DFT results

We ran revPBE+SOC on ZrAl2Sn [Pmm2] (remark: doubtful) and found that its mean carrier speed at the Fermi energy is 4.789 10⁵ m/s.
When simple cubic As is calculated with PBE (remark: doubtful), the mean carrier speed at the Fermi energy is 15.72 10⁵ m/s.